Crystal & Symmetry & System & Theory & Ionization potential [eV] \\
\hline
GaBAsSb & #160 & (11-20) surface, film thickness 3.8 Å & PBE+D3(BJ) & 5.1 \\
InGaPAs & #31 & (100) surface, film thickness 6.2 Å & HSE06@PBE & 5.5 \\